DFT results

Within PBEsol, the band of the Si-O stretch of OH bonded to Si (mixed with the motion of the slab's own bonds; the higher in wavenumber of 2 such; 2 modes per cell) at the reacting site after the step O-H* + Mo(NtBu)2(NMe2)2 → O-Mo(NtBu)2(NMe2)* + HNMe2 on α-cristobalite SiO2(101) with 4.9 single silanols per nm² (1.6 nm² cell) (remark: not checked against measurements; the product may have lower forms) is found to have a surface-normal component of the infrared intensity per cell of 46 km/mol.